According to r²SCAN+rVV10, a 4-layer stack of MoSe2 in AbA BcB AbA BcB stacking (sites lettered from the bottom, anions in capitals) (remark: not checked against measurements) has an interlayer adhesion energy per interface of 21.69 meV/Å^2.